{"formula": "CuZnO2", "sg": "P-6m2", "xc": "DFT (PBEsol)", "DOS within ~0.2 eV of E_F [states/eV per atom]": 0.519, "mean Fermi speed [10⁵ m/s]": 2.898, "maximum site-projected spin moment [μ_B]": 0.037}
{"formula": "MoNaO₂", "sg": "R-3m", "xc": "DFT (r2SCAN)", "DOS within ~0.2 eV of E_F [states/eV per atom]": 0.255, "mean Fermi speed [10⁵ m/s]": 6.558}
{"formula": "Ni₂Ge", "sg": "P6₃/mmc", "case": "pressurized to 10 GPa", "xc": "DFT (LDA)", "DOS within ~0.2 eV of E_F [states/eV per atom]": 0.556}
{"formula": "CoPdOS", "sg": "R3m", "xc": "WC", "remark": "doubtful", "DOS within ~0.2 eV of E_F [states/eV per atom]": 0.377}
{"formula": "Li₆CSe", "sg": "P-6m2", "case": "pressurized to 12 GPa", "xc": "DFT (PBE)", "DOS within ~0.2 eV of E_F [states/eV per atom]": 0.104}
{"formula": "AlCo", "sg": "Pm-3m", "case": "with the lattice vectors of RhAl", "xc": "DFT (LDA)", "DOS within ~0.2 eV of E_F [states/eV per atom]": 0.612, "mean Fermi speed [10⁵ m/s]": 2.717, "maximum site-projected spin moment [μ_B]": 0.000}
{"formula": "Ag₂I₃", "sg": "R-3c", "case": "pressurized to 8 GPa", "xc": "DFT (LDA)", "DOS within ~0.2 eV of E_F [states/eV per atom]": 0.801}
{"formula": "Pt₂Ge", "sg": "P6₃/mmc", "xc": "DFT (PBE)", "DOS within ~0.2 eV of E_F [states/eV per atom]": 0.595}
{"formula": "V₂S₅", "sg": "Cmmm", "xc": "DFT (PBE)", "DOS within ~0.2 eV of E_F [states/eV per atom]": 0.515, "spin polarization near the Fermi level [%]": 15.08, "maximum site-projected spin moment [μ_B]": 0.634}
{"formula": "ordered Ga₂Se₁.₅Te₁.₅", "sg": "C2", "case": "with the lattice vectors of Sc₄Se₃Te₃", "xc": "DFT (PBEsol)", "DOS within ~0.2 eV of E_F [states/eV per atom]": 0.377}
{"formula": "BiMnO2S", "sg": "P4mm", "case": "on the lattice of BiCoO2S", "xc": "r2SCAN+rVV10", "DOS within ~0.2 eV of E_F [states/eV per atom]": 0.137, "spin polarization near the Fermi level [%]": 100, "maximum site-projected spin moment [μ_B]": 3.259}
{"formula": "ordered W₀.₅Mo₀.₅", "sg": "Cmmm", "xc": "DFT (PBE)", "DOS within ~0.2 eV of E_F [states/eV per atom]": 0.537}
{"formula": "Ta₄PBr", "sg": "P4mm", "xc": "vdW-DF-cx", "DOS within ~0.2 eV of E_F [states/eV per atom]": 0.577}
{"formula": "rock-salt NbC", "sg": "Fm-3m", "xc": "optB88-vdW", "DOS within ~0.2 eV of E_F [states/eV per atom]": 0.381, "mean Fermi speed [10⁵ m/s]": 7.847, "Voigt–Reuss–Hill shear modulus [GPa]": 196.3, "Hill-averaged Young's modulus [GPa]": 482.7, "C11 [GPa]": 645.9, "C12 [GPa]": 123.4, "measured": "shear modulus = 188 GPa (B1, 300 K), Young's modulus = 580 GPa, C11 = 620 GPa (rock salt, single crystal), C12 = 200 GPa (rock salt, single crystal)"}
{"formula": "WZrGe₂Si₂", "sg": "C2", "xc": "DFT (PBEsol)", "DOS within ~0.2 eV of E_F [states/eV per atom]": 0.347}
{"formula": "In2Al2N3Sb", "sg": "P3m1", "xc": "r2SCAN+D3(BJ)", "DOS within ~0.2 eV of E_F [states/eV per atom]": 0.123}